Computed values

Crystal, Space group, System, Method, Result
Zr3SiC, Cmcm, (130) surface, DFT-r2SCAN, surface energy σ 1.81 J m⁻²
Cu3GaAl10O18, P1, -, "r2SCAN, averaged at 300 K, over all directions", average effective mass of holes 3.46 m₀